crystal, space group, method, enthalpy of mixing ΔH_mix from the Ibam end members Ba2CdAs2 and Ba2CdP2 [meV atom⁻¹]
Ba2CdAsP, #46, DFT (r2SCAN), 1.935